Simulation summary

formula & symmetry & system & theory & remark & result \\
\hline
InGaZnO4 & P2/m & pair made of a Ga antisite on the Zn site and a vacancy on the In sublattice (Ga_Zn–V_In), Ga and Zn ordered in rows, charge -2, on the In site with 6 O at 2.15 to 2.21 Å, atom: Ga with 5 O at 1.82 to 2.35 Å, part of the defect & HSE06 ΔSCF on r2SCAN geometries & such values missed their lab check, which had only other elements & binding-energy shift of the Ga 2p photoemission peak from its position in the defect-free material -0.29 eV \\
bare Co(0001) surface & - & ordered monolayer of the alkyne C14H26 (R-C≡CH → RCC* + ½ H2, R = dodecyl), surface density 5.44 molecules per nm², 2 in each cell & rev-vdW-DF2 & this kind of calculation missed its lab check; such tilts were far too large & average tail tilt angle from the surface normal 23 degrees \\
interstitial hydrogen near the SiO2-on-Si0.75Ge0.25(001) interface, Si0.75Ge0.25 strained to Si & - & 5.4 Å inside a-SiO2 from interface 1, coordinated by 1 O (q = +1) or 1 Si (q = -1) & HSE06 hybrid DFT & one site in one model; shallow levels aren't counted; its depth differs with its charge & equilibrium charge state with EF = E_VBM of Si0.75Ge0.25 1 e; stable charge state at the CBM of Si0.75Ge0.25 -1 e \\
amorphous Al2O3 with 7.2 OH groups/nm² & - & surface Al atom (bonded to 4 O, and to N of the adsorbate; 1.5 Å below the adsorbate-free surface's top heavy atom) beside intact adsorbed NH, adsorbed at a surface density of 0.90 × 10¹⁴ per cm² & PBEsol ΔSCF on r2SCAN+rVV10 geometries & one small patch, and a learned potential made the glass; the surface is metastable, as it has a lower form; at best metastable, as a reacted form is lower; a bond of the surface opens & ΔEB(Al 2p3/2) relative to the substrate line 0.72 eV \\
clean W(110) surface & - & reaction SiMe(NMe2)3 → SiMe(NMe2)2* + NMe2* (SiMe(NMe2)3 = tris(dimethylamino)(methyl)silane), 1.13 nm² supercell & optB88-vdW//r2SCAN+rVV10 & r2SCAN+rVV10 missed its lab check on barriers & Ea from the adsorbed state 0.11 eV; transition-state energy relative to the separated reactants -1.43 eV \\
indium zinc oxide (amorphous, 1 In per 3 Zn) & - & Zn atom (bonded to 4 O; 3.22 Å from the defect) at an O vacancy (charge 0; the missing O was bonded to 1 In and 3 Zn; nearest metals Zn at 1.7 Å, In at 1.9 Å, Zn at 2.1 Å, Zn at 2.4 Å and Zn at 3.2 Å) & LAK on r2SCAN geometries & such values missed their lab check; a learned potential made the glass; it may ionize in a larger cell & nuclear quadrupole coupling constant C_Q of ⁶⁷Zn -21.1 MHz \\
substitutionally disordered FCC Ir0.75Pt0.25 & - & - & r2SCAN meta-GGA & - & unit cell parameter a 3.869 Å; mean first-neighbor Ir-Ir distance 2.724 Å; ⟨d(Ir-Pt)⟩ 2.749 Å; mean first-neighbor Pt-Pt distance 2.767 Å \\
Y3Os8B6 & Fmmm & relaxed using the r2SCAN functional, a the shortest axis and c the longest & PBEsol + Boltzmann transport with a constant mean free path & the same calculation in r2SCAN missed its lab check & normal Hall coefficient at 295 K (low field along a, negative for n-type conduction) 3.62 ×10⁻¹⁰ m³/C; ordinary Hall coefficient R0 at 295 K in a weak field parallel to b (negative for electron-like carriers) 5.25 ×10⁻¹⁰ m³/C; low-field ordinary Hall coeff. (295 K, B ∥ c, n-type negative) -1.38 ×10⁻¹⁰ m³/C; ordinary ⟨RH⟩ (295 K, B → 0, orientation average) 2.50 ×10⁻¹⁰ m³/C \\
aqueous cleavage of the Sn-O bond of Sn(OH)3-OIn(OH)2(H2O) (a cluster model of an oxide of In, Ga, Zn or Sn, such as IGZO or ITO) by HF & - & 3 extra explicit H2O, [etchant] = 1 M, incoming ligand coordinates to the metal first & LC-ωPBE-D3(BJ)/SMD//B3LYP-D4 & this method missed its lab check; the change with temperature is unreliable; the metal has fewer neighbors than in many solids, so may react far more easily than its film; the metal may hold too few waters; ωB97M-V's barriers on metals are below measured ones; forms with a further bridge, which can be much lower, were left out & log10 of the Eyring rate constant per bond (s⁻¹) at 80 °C and 1 M etchant 4.9 \\
monoclinic (P21/c) HfO2 in which Si takes 12.5% of the metal sites by successively filling neighbouring metal planes normal to the a axis of the polar structure & - & Hf28Si4O64 supercell, zero stress & HSE06 hybrid DFT & - & tr(ε^S)/3 (static, relative) 17.5; lowest principal static dielectric constant at constant strain 14.3; middle eigenvalue of the static dielectric tensor at fixed strain 18.7; largest principal static dielectric constant at fixed strain 19.5 \\
indium gallium oxide (amorphous, 1 In per 2 Ga) & - & Ga atom (neighbours O at 1.81, 1.84, 1.87 and 1.87 Å; nearest metal Ga at 3.10 Å; 3.6 Å from the defect) at an O vacancy (charge +2; the missing O was bonded to 1 In and 2 Ga; nearest metals Ga at 1.8 Å, Ga at 2.2 Å, In at 2.7 Å, Ga at 3.5 Å and Ga at 3.5 Å) & HSE06 ΔSCF on r2SCAN geometries & not checked against measurements; a learned potential made the glass; includes a lasting rearrangement of the glass; without the cell's charged background, about 0.2 eV higher per unit of positive charge & Ga 2p core-level shift (CLS) from the mean Ga binding energy in the pristine film -0.42 eV \\
amorphous multicomponent oxide with In, Ga and Zn cations in a mole ratio of 1:4:1 & - & In atom (bonded to 5 O; 3.93 Å from the defect) at interstitial H (charge -1; as a hydroxyl; nearest metals Ga at 2.4 Å, Ga at 2.5 Å, In at 2.6 Å, Ga at 2.7 Å and In at 2.9 Å) & r2SCAN meta-GGA & not checked against measurements; a learned potential made the glass; metals trap two of the electrons, and in HSE06 such forms are almost never as stable as charge +1; includes a lasting rearrangement of the glass; without the cell's charged background, about 0.2 eV higher per unit of positive charge; with the core hole its sign may differ & In 1s binding energy shift without final-state effects, relative to the In average in the defect-free film 0.08 eV; initial-state In 1s core-level shift (CLS) from the same atom's binding energy in the pristine structure 0.07 eV \\
otherwise H-covered Si(001)-2×1 & - & reaction NH3(g) → NH2* + H* (dissociative adsorption; NH2 goes to the Si atom and H to the Ge atom) at the two atoms of one dimer (bare Si and bare Ge), 2.36 nm² cell & transition-state theory on ωB97M-V//r2SCAN+rVV10 with a CCSD(T) cluster correction & r2SCAN+rVV10 missed its lab check on barriers & log10 of the surface reaction rate constant in s⁻¹, starting from the adsorbed state, at 1000 °C 9.1 \\
gas-phase dissociation MoCp2Me⁻ → MoCp2 + CH3⁻ & - & - & ωB97M-V//ωB97X-D3(BJ) & not checked against measurements & energy of dissociation at 0 K 2.39 eV \\
Si2N2O & Cmc21 & Fe substituting for Si (Fe_Si), charge -2, spin 2, about C1 symmetry, nucleus: Si with 1 O at 1.56 Å and 3 N at 1.74 to 1.75 Å, 3.13 Å from the atom with the most spin & DD-PBE0 on HSE06 geometries & the isotropic part lacks core polarization & Fermi-contact hyperfine coupling a for silicon-29 -5.16 MHz; anisotropic ²⁹Si hyperfine constant b (A∥ = a + 2b) -0.59 MHz \\
initial complex formed between AlCl3 and HCOOH in the gas phase before protolytic cleavage to Al(HCOO)Cl2 and HCl & - & total electron spin 0 & ωB97X-D3(BJ) & - & entropy with respect to the infinitely separated reactants (298 K, 1 bar) -159.7 J/(mol K); Hirshfeld partial charge summed over the first reactant's atoms -0.25 e \\
β-Si3N4 & - & Tc substituting for Si (Tc_Si), minimum-energy configuration at every charge state & HSE06 hybrid DFT & not checked against measurements & charge-state transition level (0/−1) referenced to the VBM 3.11 eV; d(ET − EV)/dp, 0/-1 level 5 meV/GPa; pressure dependence of the (0/-1) level depth below EC, d(EC − ET)/dP 9 meV/GPa \\
gaseous CrO2(NH2)2 & - & name: diamidodioxochromium & ωB97M-V//ωB97X-D3(BJ) & a structure keeps a stray imaginary mode; spin-contaminated & E(cation, optimized) − E(cation, neutral geometry) -0.18 eV \\
bare monoclinic HfO2(001) & - & etch step NF3(g) → F (on 2 Hf) + NF2 (on 1 Hf) (NF3 breaking its N-F bond), 1.06 nm² cell & RPBE//r2SCAN+rVV10 & not checked against measurements; the surface is metastable, as it has a lower form & intrinsic activation energy (relative to the adsorbed reactant) 0.16 eV; transition-state energy relative to the separated reactants 0.40 eV; reverse barrier 0.53 eV; maximum energy climb along the reaction path, from any state to a later one 0.40 eV \\
the aqueous cleavage of the B-O bond of B(OH)2-OSi(OH)3 (a cluster model of borosilicate glass) by water (helped by H2PO4⁻) & - & 3 further explicit waters, etchant at 1 mol/L, associative path & LC-ωPBE-D3(BJ)/SMD//B3LYP-D4 & this method missed its lab check & ΔG(separated reactants → reactant complex) at 25 °C 6.6 kJ/mol; relative Gibbs energy of TS1 (B-O formation, 25 °C, separated reactants taken as zero) 25.1 kJ/mol; Gibbs free energy of the first intermediate (adduct) relative to the separated reactants at 25 °C 9.5 kJ/mol; G(TS2) − G(separated reactants) for H transfer at 25 °C 9.2 kJ/mol; Gibbs free energy of the second intermediate (adduct) relative to the separated reactants at 25 °C 8.7 kJ/mol; ΔG(TS3, B–O cleavage + H transfer) vs. separated reactants at 25 °C 26.5 kJ/mol \\
glassy In2O3 & - & O atom (bonded to 3 In; 2.40 Å from the defect) at interstitial H (charge +1; as a hydroxyl; nearest metals In at 2.6 Å, In at 2.6 Å, In at 2.8 Å, In at 2.8 Å and In at 3.5 Å) & r2SCAN meta-GGA & such values missed their lab check; a learned potential made the glass & ¹⁷O C_Q 3.39 MHz; asymmetry parameter of the nuclear quadrupole interaction 0.11 \\
single Cr atom on free-standing monolayer 1H-WSe2 with one Se of the top layer substituted by O & - & adsorbed from above & r2SCAN+rVV10 & this method missed its lab check & Δz from the sheet mid-plane (positive upward) 2.98 Å \\
bulk solid phase of GaF3 & R-3c & etch reaction GaF3(s) + 3 HNMe2(g) → Ga(NMe2)3(g) + 3 HF(g) & rev-vdW-DF2//r2SCAN+rVV10 & only r2SCAN+rVV10 has a lab check's verdict & total reaction energy per atom removed 3.59 eV \\
surface reaction cyclo[CH(O)CH2CH2CHCHCH2CH2CH](ads) → cod(ads) + O(ads) on Rh(211) & - & cod: 1,5-cyclooctadiene & optB88-vdW//rev-vdW-DF2 & the same calculation in rev-vdW-DF2 missed its lab check & Ea from the adsorbed reactant 0.70 eV \\